DFT results

Q: What does DFT-PBEsol give for AlB2-type MgB2 [P6/mmm] (remark: not checked against measurements)?
A: The Fermi surface area summed over both spins is 34.2 Å⁻², the mean Fermi velocity is 9.29 ×10⁵ m/s and the density of states at the Fermi level is 0.231 states/(eV atom).

Q: What does ωB97X-D3(BJ) give for gaseous CH2FCHF⁺ (singlet, cation of: 1,2-difluoroethyl radical)?
A: The shortest C-F bond length is 1.245 Å, the longest C-F bond length is 1.338 Å, the C-C distance is 1.453 Å, the shortest C-H bond length is 1.097 Å and the longest C-H bond length is 1.111 Å.

Task: estimate the optB88-vdW//rev-vdW-DF2 result for the reaction acac* + NH3* → Hacac* + NH2* on Rh(211) (Hacac: acetylacetone (enol), acac: acetylacetonate) (remark: the same calculation in rev-vdW-DF2 missed its lab check; a lower minimum lies just before the saddle).
Answer: activation barrier from the separately adsorbed reactants 1.01 eV

Q: What does rev-vdW-DF2 give for the surface reaction W(OH)Cl4* + H* ⟶ WCl4* + H2O* on the W(110) slab (remark: this method puts whole depositions too far uphill)?
A: The reaction energy (each species adsorbed separately) is 0.80 eV.

Task: estimate the B2GP-PLYP-D3(BJ)//ωB97X-D3(BJ) result for the process GeF(OH)(g) + e⁻ → Ge(OH)(g) + F⁺(g) + 2e⁻ (remark: not checked against measurements).
Answer: thermochemical threshold energy at 0 K 23.02 eV

Q: What does DD-RSH-CAM give for Br on N's site in h-BN [P63/mmc]?
A: The emission width at 300 K (electron capture at charge +1) is 0.76 eV.

Task: estimate the DFT-PBEsol result for randomly distributed O interstitials in nickel monosilicide (NiSi) [No. 62] (6.2 per 100 lattice sites) (remark: a cell changed shape, which a film might not allow; not fully relaxed).
Answer: typical distance from O to the nearest O 3.75 Å, typical distance from O to the nearest Ni 2.00 Å, typical distance from O to the nearest Si 1.69 Å, typical distance from Ni to the nearest Ni 2.57 Å, typical distance from Ni to the nearest Si 2.25 Å and typical distance from Si to the nearest Si 2.65 Å

Task: estimate the harmonic transition-state theory on RPBE//rev-vdW-DF2 result for *PF3 → *PF2 + *F on Mo3Si(110) (Si-terminated).
Answer: log10 of the forward rate constant in s⁻¹ (200 °C) 3.2, log10 of the forward rate constant in s⁻¹ (300 °C) 4.8, log10 of the forward rate constant in s⁻¹ (400 °C) 6.0, log10 of the backward rate constant in s⁻¹ (300 °C, per site at unit coverages) 2.8 and log10 of the reaction probability per collision from the gas (300 °C) -4.8

Q: What does transition-state theory on PBEsol with r²SCAN+rVV10's prefactor give for Mo adatom (single) on Mo(110), top layer Mo_3Ga in composition (remark: not checked against measurements; the added element's arrangement is assumed)?
A: The rate per path of hopping in the easiest direction (25 °C) is 3.3e-10 s⁻¹, the rate per path of hopping in the easiest direction (100 °C) is 8.5e-06 s⁻¹, the rate per path of hopping in the easiest direction (250 °C) is 0.89 s⁻¹ and the rate per path of hopping in the easiest direction (400 °C) is 540 s⁻¹.

Q: What does RPBE give for H_i diffusion in nickel (Ni) [No. 225] (ferromagnetic, at the highest saddle for diffusion in three dimensions, H next to 3 Ni)?
A: The vibrational energy ħω of H in the fixed host (lower of two modes across the path) is 191 meV and the vibrational energy ħω of H in the fixed host (higher of two modes across the path) is 191 meV.

Q: What does RPBE give for substitutional Ru in silver (Ag) [No. 225]?
A: The local moment on the solute is 0.0 μB and the change in the total moment from the defect is 0.0 μB.

Task: estimate the detailed balance with unit sticking on r²SCAN+rVV10//rev-vdW-DF2 result for SiH3F on Ru/Si-terminated RuSi(110) (CsCl prototype) (remark: the same calculation in rev-vdW-DF2 missed its lab check on binding energies; some starts fell apart, so it may be short-lived).
Answer: log10 of the desorption rate constant in s⁻¹ (200 °C) -3.6, log10 of the desorption rate constant in s⁻¹ (300 °C) -0.1 and log10 of the desorption rate constant in s⁻¹ (400 °C) 2.3

Q: What does PBEsol ΔSCF on r²SCAN+rVV10 geometries give for a surface Si atom (bonded to 3 Si, and to N of the adsorbate; 0.4 Å below the adsorbate-free surface's top heavy atom) beside reacted SiH3(NiPr2) (split into C6H16NSi (on Si) and H (on Si)) on bare Si(100), with buckled dimers (p(2×2)) (coverage 0.85 per nm²) (remark: its lab check passed, but had no case like this; other products may be lower)?
A: The core-level Si 2p3/2 binding energy (from the vacuum level of the adsorbate-free surface, calibrated to one measured line) is 105.31 eV and the core-level Si 2p3/2 binding-energy shift (relative to the substrate's own line) is 0.97 eV.

Task: estimate the DFT-HSE06 result for Ni6Si2B [No. 189] (r2SCAN structure).
Answer: mean Fermi velocity 6.10 ×10⁵ m/s

Q: What does r²SCAN-D4//PBE0-D3(BJ) give for the gas-phase reaction RhH(PF3)4 → Rh(PF3)4 + H (remark: not checked against measurements)?
A: The reaction enthalpy at 298 K is 309.1 kJ/mol.

Task: estimate the PBE0-D3(BJ)/SMD//B3LYP-D4 result for the reaction in water of the H2F3⁻ anion with the silicon nitride model compound Si(OH)3-N(SiH3)2 to break the Si–N bond (3 further explicit waters, etchant at 1 mol/L, associative path) (remark: this method missed its lab check).
Answer: Gibbs energy of the reactant complex relative to the separated reactants (25 °C) 6.0 kJ/mol, Gibbs energy of the first transition state relative to the separated reactants (Si-F forms, 25 °C) 56.5 kJ/mol, Gibbs energy of the first intermediate relative to the separated reactants (adduct, 25 °C) 42.2 kJ/mol, Gibbs energy of the second transition state relative to the separated reactants (H transfer, 25 °C) 58.9 kJ/mol, Gibbs energy of the second intermediate relative to the separated reactants (adduct, 25 °C) 22.7 kJ/mol and Gibbs energy of the third transition state relative to the separated reactants (Si-N breaks, 25 °C) 25.4 kJ/mol

Q: What does PBEsol ΔSCF on r²SCAN+rVV10 geometries give for a C atom (in CO; bonded to O, and to Co of the surface) of reacted COS (split into CO (on Co) and S (on Co and Si)) on (111)-oriented CoSi2 with a bare surface ending in the atomic planes Si, Co, Si (coverage 0.91 per nm²) (remark: its lab check passed, but had no case like this; other products may be lower)?
A: The core-level C 1s binding energy (from the Fermi level, calibrated to one measured line) is 286.07 eV.

Q: What does a collision-limit estimate on ωB97M(2)//PBE0-D3(BJ) give for the gas-phase reaction InCl2(NEtMe) → InCl2 + NEtMe (remark: not checked against measurements)?
A: The log10 of an upper bound on the high-pressure rate constant in s⁻¹ (200 °C) is -7.0, the log10 of an upper bound on the high-pressure rate constant in s⁻¹ (300 °C) is -2.3 and the log10 of an upper bound on the high-pressure rate constant in s⁻¹ (400 °C) is 0.9.

Task: estimate the PBE0-D3(BJ)//ωB97X-D3(BJ) result for the gas-phase dissociative ionization e⁻ + Hf(NH2)(NMe2) → Hf(NMe2)⁺ + NH2 + 2 e⁻ (remark: not checked against measurements).
Answer: thermochemical threshold energy at 0 K 10.23 eV

Q: What does r²SCAN + transition-state theory with r²SCAN vibrations give for Zr4Al3 [P6/mmm] (0.2 at.% excess Zr) (remark: this method missed its lab check on diffusion in compounds; leaves out a mechanism that could be faster; a lower path may exist)?
A: The Arrhenius activation energy at 300 °C of the net-transport (not tracer) diffusivity of Al (along c) is 6.34 eV, the log10 of the net-transport (not tracer) diffusivity of Al in cm²/s at 100 °C (along c) is -81.7, the log10 of the net-transport (not tracer) diffusivity of Al in cm²/s at 300 °C (along c) is -51.8, the log10 of the net-transport (not tracer) diffusivity of Al in cm²/s at 400 °C (along c) is -43.5, the prefactor of the net-transport (not tracer) diffusivity of Al (along c) is 10000 cm²/s and the activation volume of the net-transport (not tracer) diffusivity of Al (along c) is 0.51 atomic volumes.

Task: estimate the r²SCAN+rVV10 result for Hf0.5Zr0.5O2:Ca (Pca2₁, 3.12% cation-site substitution, 1.56% of O sites vacant for charge balance) ((111) film at -2% biaxial strain, one quasi-random Zr16Hf15CaO63 cell, single domain, axis 1 the long one and 3 along the polarization as counted from fluorite) (remark: not checked against measurements).
Answer: piezoelectric constant e33 -1.89 C/m², piezoelectric constant e31 -0.96 C/m², piezoelectric constant e32 -1.79 C/m², piezoelectric constant e15 -0.10 C/m² and piezoelectric constant e24 0.68 C/m²

Q: What does DFT (LDA) give for HfO2:Y (Pca2₁, 6.25% cation-site substitution, 1.56% of O sites vacant for charge balance) ((111) film at +1% biaxial strain, one quasi-random Hf30Y2O63 cell, single domain, axis 1 the long one and 3 along the polarization as counted from fluorite) (remark: not checked against measurements)?
A: The piezoelectric constant e33 is -1.23 C/m², the piezoelectric constant e31 is -1.21 C/m², the piezoelectric constant e32 is -1.30 C/m², the piezoelectric constant e15 is -0.14 C/m² and the piezoelectric constant e24 is 0.70 C/m².

Q: What does HSE06 on r²SCAN geometries give for an O atom (bonded to 1 In, 1 Ga and 1 Zn at 1.77 to 2.09 Å) in amorphous mixed oxide of indium, gallium and zinc in the atomic proportions 5:1:3 (defect-free, quenched sample 2) (remark: such values missed their lab check; a learned potential made the glass)?
A: The quadrupole coupling C_Q of ¹⁷O is 4.82 MHz.

Task: estimate the ωB97M-V/SMD//B3LYP-D4 with no outer waters result for the aqueous half-reaction [AsO(OH)3] + 2 H⁺ + 2 e⁻ ⇌ [As(OH)3] + H2O (remark: this method missed its lab check; the method's mean absolute error on like measurements is 0.49 V).
Answer: standard reduction potential vs SHE 0.65 V

Task: estimate the scalar-relativistic MP2 result for an isolated pair of neutral Be and Ar atoms (lowest electronic state found, relative to the separate atoms) (remark: not checked against measurements).
Answer: interaction energy (0.07 Å apart) 9334.1 eV, interaction energy (0.1 Å apart) 5550.0 eV, interaction energy (0.125 Å apart) 3916.9 eV, interaction energy (0.15 Å apart) 2912.5 eV, interaction energy (0.2 Å apart) 1787.0 eV and interaction energy (0.25 Å apart) 1182.3 eV

Task: estimate the rev-vdW-DF2 result for CH3NCH on the γ-TiAl(110) surface terminated by Al.
Answer: longest C-N bond length within the adsorbate 1.47 Å

Task: estimate the DFT-r2SCAN result for the 12 non-hydroxyl O atoms (those within 4 Å of the defect) at interstitial H (charge +1; as a hydroxyl; nearest metals Zn at 2.4 Å, In at 2.7 Å, In at 2.7 Å, Zn at 2.8 Å and In at 2.9 Å) in amorphous InZnO_x (In/Zn = 2/1) (remark: not checked against measurements; a learned potential made the glass; includes a lasting rearrangement of the glass; without the cell's charged background, about 0.2 eV higher per unit of positive charge).
Answer: mean initial-state O 1s binding-energy shift (relative to the same atoms without the defect) 0.00 eV

Q: What does RPBE give for an O vacancy near the SiO2/4H-SiC interface on the polar basal-plane faces (5.2 Å into the amorphous SiO2 from interface 1, the Si face, (0001), of 4H-SiC against SiO2, total charge 0, reaction: Si-Si + HF → Si-F + H-Si) (remark: one path at one site in one model; not checked against measurements)?
A: The forward barrier is 1.58 eV, the reverse barrier is 3.17 eV and the reaction energy (final less initial state) is -1.58 eV.

Task: estimate the r²SCAN+rVV10//rev-vdW-DF2 result for the surface reaction SiICH3_ads → CH3_ads + SiI_ads on NbSi2(10-12), Si termination (remark: not checked against measurements; a pose with a barely broken bond is lower).
Answer: reaction energy (each species adsorbed separately) -0.58 eV

Task: estimate the RPBE + defect scattering theory result for an Al monovacancy in Al5W [No. 182] (the 6g Al site) (remark: not checked against measurements; only the initial slope, as a whole at.% may add far less; may not be converged with the cell's size).
Answer: residual resistivity in the dilute limit (averaged over directions) 11.5 μΩ cm per at.%

Task: estimate the ωB97X-D3(BJ) result for the transition state of the gas-phase insertion Ti(CH3)Cl3 + SiH2 → Ti(SiH2CH3)Cl3 (singlet path).
Answer: magnitude of the imaginary frequency 60 cm-1 and total Hirshfeld charge on the first reactant's atoms 0.07 e

Task: estimate the transition-state theory on rev-vdW-DF2//r²SCAN+rVV10 result for MoCl5 adsorbed on a full inhibitor layer of (dimethylamino)trimethylsilane (bound by SiMe3(NMe2) → SiC3H9* + C2H6N*; 1.3 per nm²) on bare C54-phase TiSi2(001) (1.57 nm² cell, gas at 10 Pa) (remark: not checked against measurements; the slab has a lower form; with estimated vibrations).
Answer: log10 of the equilibrium fractional coverage by the intact molecule, ignoring reactions (400 °C) 0.0